Simulation summary

r2SCAN meta-GGA predicts that the recoil ejection of SiF2 from the surface of fluorine-modified silicon (100) (starting surface: clean, p(2×2) asymmetric dimers, amount added: 8.5 atoms/nm²) (outward momentum normal to the surface imparted to the entire SiF$_2$ moiety, attached via 2 Si–Si bonds with its Si lying 1.49 Å beneath the topmost atom, 1.18 nm² simulation cell, 0 K) (remark: Bader's method divides the host's own bonds unreliably) has a pre-recoil Bader charge Q$_B$ of the Si that receives the kick of 1.54 e and a mean Bader charge ⟨q_Si⟩ of its bonding partners before the recoil of 0.01 e.
r2SCAN meta-GGA gives the recoil ejection of SiF from the surface of Si0.5Ge0.5(100)-(2×1), with one H on each dimer atom, then modified (H replaced by F: 1.6 per nm²) (center-of-mass impulse on SiF along the outward normal, with its Si atom 1.53 Å below the highest atom and 3 Si-Ge bonds to the substrate, cell area 1.22 nm², T = 0 K) (remark: Bader's method divides the host's own bonds unreliably) a pre-recoil Bader charge Q$_B$ of the Si that receives the kick of 1.10 e and a mean Bader charge ⟨q_Ge⟩ of its bonding partners before the recoil of -0.14 e.